First-principles data

formula; space group; case; functional; remark; result
KSrBr3; R-3; neutral Sr vacancy, cell size N_atoms = 30; r2SCAN+rVV10; -; "computed largest energy gap near the Fermi level 2.320 eV; computed electronic gap between occupied and empty levels 2.320 eV"
L12 NbRh3(311); -; 3.5 Å thick film; r²SCAN; -; vacuum work function 4.4 eV
NiNbO4(110); I41md; 9.3 Å thick film; HISS; -; E_vac − E_VBM 9.1 eV
ZnN2F2; C2/m; Ga substituting for Zn, 1 in 7; rVV10; doubtful: the cell isn't fully relaxed; "computed largest energy gap near the Fermi level 4.123 eV; computed electronic gap between occupied and empty levels 0.000 eV"
HfNi2B2; I4/mmm; neutral B-on-Ni antisite, 25-atom cell; r²SCAN; -; near-Fermi-level density of states (DOS, window half-width ≈ 0.4 eV) 0.490 states/eV per atom
Sr2AlBiO6(100); I4/m; 11.1 Å thick film; HISS; -; E_vac − E_VBM 7.2 eV
MgLaAgIn; F-43m; (110) surface, 7.7 Å film; HSE03+SOC; -; vacuum work function 3.5 eV
Ag2MnCr2S6; C2/m; -; r²SCAN; -; "lattice parameter along the a axis 6.039 Å; length of lattice vector b 10.42 Å; unit cell dimension c 7.251 Å; density ρ 4.173 g/cc; average nearest-neighbour interatomic distance 2.362 Å; interaxial angle β in the conventional cell 98.45 deg"
CrRh2(0001); P63/mmc; 12.7 Å thick film; SCAN+rVV10; doubtful: it includes the strain energy of another functional's geometry; specific surface energy 1.8 J m-2
Sr3Mg2; P4/mbm; Ca substituting for Sr (4-fold site), 1 in 18; r²SCAN; -; change in average atomic volume -1.007 %
SrPdNiZn; R3m; -; HSE06; -; near-Fermi-level density of states (DOS, window half-width ≈ 0.4 eV) 0.327 states/eV per atom
Sr2Ag4SnGe3; C222; -; v2-sregTM; -; near-Fermi-level density of states (DOS, window half-width ≈ 0.4 eV) 0.423 states/eV per atom
ordered Ga0.2Al0.8As(100); I-4m2; 8.0 Å thick film; r2SCAN+D4; -; specific surface energy 0.9 J m-2
K3ZnF6; I4/m; -; PBEsol; -; near-Fermi-level density of states (DOS, window half-width ≈ 0.4 eV) 0.634 states/eV per atom
Cu2CdGeTe4; I-42m; Ag substituting for Cu, 1 in 8; HSE06; doubtful: it includes the strain energy of another functional's geometry; energy of substitution 0.2 eV
inverse Heusler Fe2CoSi; F-43m; (110) surface, 7.8 Å film; r2SCAN+rVV10; -; specific surface energy 2.6 J m-2
Ta3TiV6Cu2; R3m; -; r²SCAN; -; "density ρ 9.777 g/cc; average nearest-neighbour interatomic distance 2.595 Å; lattice parameter along the a axis 4.887 Å; unit cell dimension c 25.21 Å; average distance d_avg from Ti to the 16 nearest atoms 2.947 Å; average distance d_avg from Ta to the 16 nearest atoms 2.950 Å"
Ba3CaSn2O9; P-3m1; neutral Ba vacancy (site 2 of 2), 30-atom cell; AM05; -; near-Fermi-level density of states (DOS, window half-width ≈ 0.4 eV) 0.984 states/eV per atom
Y2PtZn3; Pmm2; neutral Zn vacancy (next to 1 Pt and 2 Zn), cell size N_atoms = 24; r2SCAN+D3(BJ)-ATM; -; near-Fermi-level density of states (DOS, window half-width ≈ 0.4 eV) 0.616 states/eV per atom
UReB4(010); Cmmm; 9.3 Å thick film; rVV10+SOC; -; near-Fermi-level density of states (DOS, window half-width ≈ 0.2 eV) 0.823 states/eV per atom
Sc4Pd2AuIn(11-20); R-3m; 7.1 Å thick film; r²SCAN; -; "average nearest-neighbour interatomic distance 2.795 Å; distance between the top and bottom atomic planes of the slab 5.661 Å; smallest interatomic separation 2.635 Å"
Na3Sn2F6Cl; R-3c; substitutional Pb impurity at the Sn site, 1 in every 4 substituted; r2SCAN+rVV10; doubtful: it includes the strain energy of another functional's geometry; energy of substitution 0.0 eV
Sr4Ni8GaSiGe2; Pm; -; PET-OMat-S (machine-learned potential); -; B0 61 GPa
Ca4Zn3In; I4/mmm; neutral Ca-on-In antisite, supercell size: 32 atoms, reference: pure elements; r²SCAN; doubtful; ΔEf 1.9 eV
Sc4Co; I4/m; (101) surface, 11.9 Å film; LDA; -; computed bandgap energy 0.0 eV
CrPd8(100); I4/mmm; 16.4 Å thick film; PET-OMat-S (machine-learned potential); not the ground state; specific surface energy 1.7 J m-2
CuPtSb(110); F-43m; 8.6 Å thick film; r2SCAN+SOC; -; near-Fermi-level density of states (DOS, window half-width ≈ 0.2 eV) 0.510 states/eV per atom
Ti3Rh4In; C2/m; -; PBEsol; -; near-Fermi-level density of states (DOS, window half-width ≈ 0.4 eV) 0.822 states/eV per atom
Pd3Ni(0001); P63/mmc; 8.8 Å thick film; LDA; -; computed bandgap energy 0.0 eV
BiSO(100); I4/mmm; 7.8 Å thick film; r²SCAN; -; E_vac − E_VBM 4.7 eV
Ti2TaBi(110); P4/mmm; 4.9 Å thick film; PBEsol; -; near-Fermi-level density of states (DOS, window half-width ≈ 0.2 eV) 1.611 states/eV per atom
Pd2Al; Pnma; -; rSCAN; -; near-Fermi-level density of states (DOS, window half-width ≈ 0.4 eV) 0.354 states/eV per atom